crystal & case & theory & remark & quadrupole coupling C_Q of ¹⁷O [MHz] \\
\hline
amorphous InGaZnO4 of low density (5.24 g/cm³) & O atom (bonded to 2 In and 1 Ga; 3.35 Å from the defect) at an O vacancy (charge 0; the missing O was bonded to 1 In, 1 Ga and 1 Zn; nearest metals Ga at 1.5 Å, Zn at 1.7 Å, In at 2.3 Å, Zn at 3.0 Å and Zn at 3.2 Å) & HSE06 on r2SCAN geometries & such values missed their lab check; a learned potential made the glass; the structure isn't a minimum in HSE06 & 3.41 \\
non-crystalline Ga$_2$O$_3$ & O atom (bonded to 3 Ga; 2.73 Å from the defect) at an O vacancy holding one H (charge -1; as H on metal; the missing O was bonded to 3 Ga; nearest metals Ga at 1.6 Å, Ga at 1.6 Å, Ga at 2.1 Å, Ga at 3.3 Å and Ga at 3.4 Å) & HSE06 on r2SCAN geometries & such values missed their lab check; a learned potential made the glass; metals trap two of the electrons, and in HSE06 such forms are almost never as stable as charge +1 & 5.69 \\